{"compound": "sapphire (Al2O3)", "system": "nearest-neighbor Mg_Al–H_i pair, spin magnetic moments of 0 and 1 μB in charge states 0 and -1, respectively, metastable in charge state 0", "method": "HISS", "remark": "one charge is never the lowest (negative U); one vibration describes it poorly; such values missed their lab check", "HR factor, q = 0, starting at the q = -1 geometry": 29, "1D effective phonon energy ħΩ, charge 0, 0/-1 CCD [meV]": 167, "1D effective phonon energy ħΩ, charge -1, 0/-1 CCD [meV]": 72}